Calculated properties

formula	space group	system	method	result
rhombohedral CdIn$_{4}$P$_{4}$S	R3m	-	r²SCAN+rVV10	electron mass in the lightest direction 0.10 mₑ; electron mass in the heaviest direction 0.10 mₑ; electrons' distance to the next band at their edge 0.71 eV; electrons' least distance to the next band, among the states near their edge 0.62 eV; distance from the electrons' edge to the other spin's 0.00 eV; hole mass in the lightest direction 0.47 mₑ
cubic Sc$_{2}$AgTl	Fm$\bar{3}$m	-	r²SCAN with spin-orbit coupling	inversion energy by r2SCAN (negative if inverted) -0.35 eV
orthorhombic SrMgIn$_{2}$	Pnma	-	r²SCAN+rVV10	volume 27.5 Å³/atom
tetragonal Zn$_{4}$BeS$_{5}$	I$\bar{4}$	bands: hse06, direction: fastest, kelvin: 300, field: 100, length: 50	ensemble Monte Carlo (on r²SCAN's valleys corrected by HSE06)	electron mobility along the field by Monte Carlo 430 cm²/(V s)
cubic Ca$_{3}$SbP	Pm$\bar{3}$m	-	r²SCAN+rVV10	net magnetic moment 0.00 μB/atom
Pt8In2As	P4/mmm	-	r2SCAN	shear modulus 67 GPa; Young's modulus 182 GPa
orthorhombic Ag$_{6}$ZnSn	Amm2	-	r2SCAN	formation energy 0.03 eV/atom
orthorhombic Sr$_{3}$MgGeN$_{4}$	Pnna	-	r2SCAN	density 4.68 g/cm³; energy above competing phases -23 meV/atom; cohesive energy 4.20 eV/atom
orthorhombic Cs$_{2}$HfS$_{3}$	Cmcm	-	HSE06	calculated band gap 2.93 eV
CsY3Cu2Te6	C2/m	-	r2SCAN	density 5.41 g/cm³; energy above competing phases 10 meV/atom; cohesive energy 4.16 eV/atom
monoclinic ZrSnO$_{4}$	P2/c	(11$\bar{1}$) surface plane	r2SCAN	ionization energy 7.20 eV
monoclinic hafnium trisulphide (HfS$_{3}$)	P2$_{1}$/m	-	Boltzmann equation in r²SCAN+rVV10	share of the lattice thermal conductivity that is tunnelling between modes at 300 K by the Boltzmann equation in r2SCAN 1.00 %; ratio of the best direction's lattice thermal conductivity to the worst's at 300 K by the Boltzmann equation in r2SCAN 15.05; lattice thermal conductivity in r2SCAN with dispersion forces at 300 K in the worst direction 1.62 W/(m K); mean width of the phonons, as a share of their frequency, in r2SCAN with dispersion forces at 300 K 1.3 %; mean lattice thermal conductivity at 300 K by the Boltzmann equation in r2SCAN 12.42 W/(m K)
triclinic NbV$_{2}$O$_{6}$	P1	-	HSE06, on the structure from r²SCAN+U	electronic permittivity 5.35
rhombohedral NaSmS$_{2}$	R$\bar{3}$m	-	HSEsol	electronic permittivity 4.86; lowest optical vibration at Γ 118 cm⁻¹; highest vibration at Γ, with the longitudinal shift 314 cm⁻¹
Cu2In2TeS3	C2	-	strained cells' levels (r²SCAN, without spin-orbit coupling)	electrons' deformation potential 4.8 eV
hexagonal Y$_{3}$Mg$_{2}$Cu$_{3}$	P6$_{3}$/mcm	-	r2SCAN	density 4.94 g/cm³; energy above competing phases 30 meV/atom; cohesive energy 3.63 eV/atom; states at Fermi level 0.68 per eV per atom